1. (0001) 2H-Ag surface, 9.6 Å thin film: PBE surface energy 0.73 J m-2 [expt.: Ag (Fm-3m): mean surface energy 1.14 J/m²]
2. (11$\bar{2}$0) Al4 Ga1 Sb5 surface (R3m), 6.5 Å thin film: PBE+D3(BJ) (remark: doubtful: it includes the strain energy of another functional's geometry) surface energy 0.76 J m-2